| formula | case | functional | remark | shortest Hf–Cl distance between the molecule and an inhibitor (Hf in the molecule, Cl in the inhibitor) [Å] | vertical distance of the precursor's Hf above the undisturbed layer's highest heavy atom [Å] | total Bader charge of the adsorbed molecule [e] |
|---|---|---|---|---|---|---|
| amorphous SiO2 with 4.1 OH per nm² | HfCl4 adsorbed on a full inhibitor layer of dichlorodimethylsilane (bound by SiMe2Cl2 + H* → SiC2H6Cl* + HCl; 2.8 per nm²), 1.45 nm² cell | r²SCAN+rVV10 | one patch of a glass that a learned potential made; the slab has a lower form | 2.91 | 0.9 | -0.03 |